According to PET-OMAD-S (machine-learned potential), AuBa2O2F in #166 has a bulk modulus B0 of 45 GPa.
According to PET-MAD-S 1.6 (machine-learned potential), GaNa4I2Cl3 in #8 has a bulk modulus B0 of 20 GPa.
At the PBEsol level, SnCdCuAgS4 in #82 shows a bulk modulus B0 of 68 GPa.
At the PBE0 level, ordered Sc0.8In0.2N in #71 shows a bulk modulus B0 of 212 GPa.
At the MACE-MPA-0 (machine-learned potential) level, YGaSe2 in Pm shows a bulk modulus B0 of 60 GPa.
According to HSE06, Al2Ga2P2BiSb in #25 has a bulk modulus B0 of 65 GPa.
According to PET-OMat-S (machine-learned potential), NbPt2Zn3 in P4/mmm has a bulk modulus B0 of 152 GPa.
According to PBEsol, SnPbSSe in #160 has a bulk modulus B0 of 57 GPa.
According to PET-OMat-S (machine-learned potential), ordered Mg0.25Cd0.5Hg0.25Te in #6 has a bulk modulus B0 of 34 GPa.
At the PBEsol level, Bi2InSc6S3 in #12 shows a bulk modulus B0 of 81 GPa.
According to PET-OMat-S (machine-learned potential), ordered Cd0.5Hg0.5Se0.5Te0.5 in #156 has a bulk modulus B0 of 37 GPa.
At the PET-OMAD-S (machine-learned potential) level, TiSc2SrO6 in #164 shows a bulk modulus B0 of 151 GPa.
At the rVV10 level, AsAt3 in #148 shows a bulk modulus B0 of 18 GPa.
According to SevenNet-l3i5 (machine-learned potential), Zr4N2AsSb in P-6m2 (remark: doubtful: it relaxed to a cell whose proportions differ from the given one's by over 8%) has a bulk modulus B0 of 166 GPa.
According to PET-OMat-S (machine-learned potential), Co6Ti4MgLu in #139 has a bulk modulus B0 of 131 GPa.
At the PET-OMat-S (machine-learned potential) level, TiWC2 in #157 shows a bulk modulus B0 of 236 GPa.
According to PET-MAD-S 1.6 (machine-learned potential), Mg3Ba3SbAs2H3 in #146 has a bulk modulus B0 of 37 GPa.
At the PBEsol level, Ge2MnTe4 in C2/m shows a bulk modulus B0 of 42 GPa.
At the N12 level, Al2NP in #160 shows a bulk modulus B0 of 117 GPa.
According to rVV10, ZrNb2TaS8 in P3m1 has a bulk modulus B0 of 48 GPa.
According to SevenNet-l3i5 (machine-learned potential), GaPdZr2 in #123 (remark: doubtful: it relaxed to a cell whose proportions differ from the given one's by over 8%) has a bulk modulus B0 of 123 GPa.
According to PBEsol, ordered Hg0.5Zn0.5Se0.5S0.5 in #9 has a bulk modulus B0 of 63 GPa.
At the PBEsol level, ordered LuSi0.75Ge0.25S in #121 shows a bulk modulus B0 of 97 GPa.
At the PET-OMat-S (machine-learned potential) level, MgRbSbI6 in #149 shows a bulk modulus B0 of 9 GPa.
According to PBEsol, In4PN2Sb in #6 has a bulk modulus B0 of 76 GPa.
According to LDA, RbICl2 in R-3m has a bulk modulus B0 of 19 GPa.
At the PET-OMat-S (machine-learned potential) level, SbCoF6 in #148 shows a bulk modulus B0 of 15 GPa.
At the HSE06 level, CaLa2AlO in P4/mmm shows a bulk modulus B0 of 66 GPa.
According to GFN1-xTB (tight binding), ordered Sn0.375Ge0.25Si0.375 in #8 has a bulk modulus B0 of 64 GPa.
According to PET-OMat-S (machine-learned potential), MgZn2S2Te in P3m1 has a bulk modulus B0 of 52 GPa.
According to PET-OMat-S (machine-learned potential), RbYTe2 in R3m has a bulk modulus B0 of 26 GPa.
According to PET-OMAD-S+D3(BJ) (machine-learned potential), TaLi3SSe3 in #160 (remark: doubtful: it relaxed to a cell whose proportions differ from the given one's by over 8%) has a bulk modulus B0 of 12 GPa.